First-principles data

We ran r2SCAN meta-GGA on SrCa5(100) surface (C2/m, #12) (9.7 Å film) (remark: doubtful: it includes the strain energy of another functional's geometry) and found that its surface energy γ is 0.49 J/m².